Simulation summary

formula	space group	functional	C33 [GPa]	C44 [GPa]	C66 [GPa]	observed
C14 TiCr2	-	PBE+D3	312	61.3	94.1	-
Bi2MnTe4	No. 166	AM05	17.2	13.1	21.0	-
rutile-type MnF2	-	RPBE	137	24.5	54.9	C33 = 167.6 GPa (rutile, single crystal, resonance frequency), C44 = 32.01 GPa (single crystal, 200 K, ultrasonic velocity), C66 = 72.08 GPa (rutile, single crystal, 300 K, ultrasonic velocity)
zircon DyVO4	-	r²SCANh	340	51.5	18.5	C66 = 15 GPa (tetragonal I4_1/amd, 298 K, Brillouin scattering)